First-principles data

| crystal | space group | system | theory | result |
|---|---|---|---|---|
| ordered Sn₀.₅Si₀.₅O₂ | P2, no. 3 | +1% [010] uniaxial strain | r2SCAN | maximum first-shell bond length around silicon 1.645 Å; average Poisson strain -0.189 % |
| platinum nickel silicide PtNiSi₂ | Pmn2₁, no. 31 | P = 6 GPa | PBEsol | maximum first-shell bond length around silicon 2.696 Å; ΔV/V -3.018 % |